Ba3FeSn2O9 in P-3m1, at 10 GPa by MACE-MPA-0 (machine-learned potential) => volume 13.3 Å³ per atom
Ag2Te3 in Fdd2, +5.4% shear strain between [001] and [100] by hybrid DFT (HSE06) => computed smallest direct gap 0.895 eV
TiCoPtZn in I-4m2 by AM05 => net moment 0.00 μB per atom
hexagonal CrSi2, +0.5% [0001] uniaxial strain by DFT (PBEsol) => energy relative to the unstrained cell 0.327 meV/atom, uniaxial stress, positive in tension 1.897 GPa
Pb2GeO4 in I4/mmm by MS0 => mean electron mass 0.27 electron masses
Sr2Cu3GaSn4 in P-4m2, on the lattice of Sr2Ag3GaSn4 by DFT (PBEsol) (remark: doubtful) => density of states within about 0.2 eV of the Fermi level 0.417 states/eV per atom
Ba6Re2N6O in R-3 by PET-OMat-S (machine-learned potential) => bulk modulus 46 GPa
YLuAu4O8 in I-4 by SevenNet-l3i5 (machine-learned potential) => lowest optical phonon at the zone centre (negative if imaginary) 93.36 cm⁻¹
CO in Pnma by HSE06+D3 (remark: doubtful) => hole mass (harmonic mean over directions) 5.231 m_e
LiIrSi2O6 in R3 by SOGGA => energy of formation -1.94 eV per atom
Zr2Nb2Ge3 in C2/m, +2.25% biaxial strain in the (001) plane, other dimensions held by r²SCAN+SOC => density of states within about 0.2 eV of the Fermi level 0.419 states/eV per atom
Ti2CrAg in P4/mmm, in the Zr2CrAg lattice by DFT (r2SCAN) => computed band gap 0.00 eV